With DFT (PBEsol), we obtain for ClCsF₆ [No. 166] (+1% uniaxial strain along [11-20]) (remark: without LO-TO splitting) a highest-frequency Γ mode without LO–TO splitting of 604 1/cm.